Calculated properties

With ωB97X-D3(BJ), we obtain for the gas-phase ligand exchange MoO2I2 + Al(N(CH3)2)3 → MoO2(N(CH3)2)I + Al(N(CH3)2)2I an entropy of the singlet transition state for step 2 of 2 relative to the separated reactants at 298 K and 1 bar of -211.2 J/(mol K) and a ZPE correction to the TS enthalpy relative to the isolated reactants (singlet surface, step 2 of 2) of 7.7 kJ/mol.

Calculations on the gas-phase ligand exchange SiH2I2 + Al(N(CH3)2)3 → SiHI2N(CH3)2 + AlH(N(CH3)2)2 with ωB97X-D3(BJ) yield an activation entropy ΔS‡ at 298 K and 1 bar relative to the separated reactants, singlet path of -185.3 J/(mol K) and a zero-point energy correction to the transition-state enthalpy relative to separated reactants, singlet pathway of 6.1 kJ/mol.

Calculations on the gas-phase ligand exchange Rh(acac)(cod) + SiCl4 → Rh(cod)Cl + SiCl3OC(CH3)(CHC(CH3)(O)) (acac: acetylacetonate, cod: 1,5-cyclooctadiene) with ωB97X-D3(BJ) yield an entropy of the singlet transition state for step 1 of 2 relative to the separated reactants at 298 K and 1 bar of -183.5 J/(mol K) and a ZPE correction to the TS enthalpy relative to the isolated reactants (singlet surface, step 1 of 2) of 1.4 kJ/mol.

Calculations on the gas-phase oxygen transfer Ru(CH3)Cp(CO) + N2O → RuO(CH3)Cp(CO) + N2 with ωB97X-D3(BJ) yield a relative entropy of the step-1-of-2 transition state with respect to the separated reactants at 298 K and 1 bar, triplet pathway of -154.3 J/(mol K) and a ΔZPE‡ (triplet path, step 1 of 2, relative to separated reactants) of 2.1 kJ/mol.

With ωB97X-D3(BJ), we obtain for the abstraction reaction NiCl$_{2}$ + GeH$_{3}$ → NiCl + GeH$_{3}$Cl in the gas phase a transition-state entropy at 298 K and 1 bar (relative to the separated reactants, doublet path, step 1 of 2) of -146.5 J/(mol K) and a zero-point contribution to the transition-state enthalpy (relative to the separated reactants, doublet path, step 1 of 2) of 9.6 kJ/mol.

Calculations on Ta(NH$_{2}$)I$_{4}$ + NH$_{3}$ → Ta(NH$_{2}$)$_{2}$I$_{3}$ + HI (gas-phase protonolysis) with ωB97X-D3(BJ) yield an entropy of the singlet transition state for step 1 of 2 relative to the separated reactants at 298 K and 1 bar of -154.9 J/(mol K) and a ZPE correction to the TS enthalpy relative to the isolated reactants (singlet surface, step 1 of 2) of 6.7 kJ/mol.

With ωB97X-D3(BJ), we obtain for the oxidative addition Mo(CH$_{2}$CHCHCH$_{2}$)$_{2}$(g) + H$_{2}$(g) → MoH$_{2}$(CH$_{2}$CHCHCH$_{2}$)$_{2}$(g) a relative entropy of the step-1-of-2 transition state with respect to the separated reactants at 298 K and 1 bar, triplet pathway of -80.3 J/(mol K) and a ΔZPE‡ (triplet path, step 1 of 2, relative to separated reactants) of 2.7 kJ/mol.

Calculations on the gas-phase protolysis Pt(CH3)3Cp + HI → Pt(CH3)2CpI + CH4 with ωB97X-D3(BJ) yield an entropy of the singlet transition state for step 1 of 2 relative to the separated reactants at 298 K and 1 bar of -166.4 J/(mol K) and a ZPE correction to the TS enthalpy relative to the isolated reactants (singlet surface, step 1 of 2) of 5.0 kJ/mol.

With ωB97X-D3(BJ), we obtain for the metathesis reaction PtCl₂(CO)₂ + GeH₄ → PtHCl(CO)₂ + GeH₃Cl in the gas phase an entropy of the singlet transition state for step 1 of 2 relative to the separated reactants at 298 K and 1 bar of -140.9 J/(mol K) and a ZPE correction to the TS enthalpy relative to the isolated reactants (singlet surface, step 1 of 2) of 2.6 kJ/mol.

With ωB97X-D3(BJ), we obtain for the gas-phase oxidative addition Rh(EtCp) + H2S → RhH(EtCp)(SH) a relative entropy of the step-2-of-2 transition state with respect to the separated reactants at 298 K and 1 bar, triplet pathway of -153.0 J/(mol K) and a ΔZPE‡ (triplet path, step 2 of 2, relative to separated reactants) of 0.7 kJ/mol.

With ωB97X-D3(BJ), we obtain for the gas-phase ligand exchange WOCl4 + In(CH3)3 → WO(CH3)Cl3 + In(CH3)2Cl an entropy of the singlet transition state for step 1 of 2 relative to the separated reactants at 298 K and 1 bar of -197.5 J/(mol K) and a ZPE correction to the TS enthalpy relative to the isolated reactants (singlet surface, step 1 of 2) of 6.7 kJ/mol.

With ωB97X-D3(BJ), we obtain for the gas-phase ligand exchange Sc(Me-amd)Cp2 + Si2H6 → ScHCp2 + CH3NC(CH3)N(CH3)SiH2SiH3 (Me-amd: N,N'-dimethylacetamidinate) an entropy of the singlet transition state for step 1 of 2 relative to the separated reactants at 298 K and 1 bar of -216.8 J/(mol K) and a ZPE correction to the TS enthalpy relative to the isolated reactants (singlet surface, step 1 of 2) of 14.7 kJ/mol.

With ωB97X-D3(BJ), we obtain for the gas-phase reaction of RhCl₃ with Al(N(CH₃)₂)3 giving Rh(N(CH₃)₂)Cl₂ and Al(N(CH₃)₂)2Cl by ligand exchange (remark: a ground state's spin is unsure; spin-contaminated) an entropy of the singlet transition state for step 2 of 2 relative to the separated reactants at 298 K and 1 bar of -191.4 J/(mol K) and a ZPE correction to the TS enthalpy relative to the isolated reactants (singlet surface, step 2 of 2) of 3.3 kJ/mol.

With ωB97X-D3(BJ), we obtain for the gas-phase ligand exchange Cu(P(CH3)3)Cp + Al(CH3)3 → Cu(P(CH3)3)(CH3) + Al(CH3)2Cp an entropy of the singlet transition state for step 1 of 2 relative to the separated reactants at 298 K and 1 bar of -201.3 J/(mol K) and a ZPE correction to the TS enthalpy relative to the isolated reactants (singlet surface, step 1 of 2) of 6.4 kJ/mol.

Calculations on the metathesis reaction WH(O)₂Cl + AlH₃ → WH₂(O)₂ + AlH₂Cl in the gas phase with ωB97X-D3(BJ) yield an entropy of the singlet transition state for step 1 of 2 relative to the separated reactants at 298 K and 1 bar of -152.2 J/(mol K) and a ZPE correction to the TS enthalpy relative to the isolated reactants (singlet surface, step 1 of 2) of 10.0 kJ/mol.

With ωB97X-D3(BJ), we obtain for the gas-phase ligand exchange RuOF4 + Al(CH3)2Cl → RuOClF3 + Al(CH3)2F an entropy of the singlet transition state for step 1 of 2 relative to the separated reactants at 298 K and 1 bar of -171.8 J/(mol K) and a ZPE correction to the TS enthalpy relative to the isolated reactants (singlet surface, step 1 of 2) of 3.2 kJ/mol.

With ωB97X-D3(BJ), we obtain for the gas-phase ligand exchange Ru(acac)2(CO)2 + BH3 → RuH(acac)(CO)2 + BH2OC(CH3)(CHC(CH3)(O)) (acac: acetylacetonate) an entropy of the singlet transition state for step 2 of 2 relative to the separated reactants at 298 K and 1 bar of -147.4 J/(mol K) and a ZPE correction to the TS enthalpy relative to the isolated reactants (singlet surface, step 2 of 2) of 10.6 kJ/mol.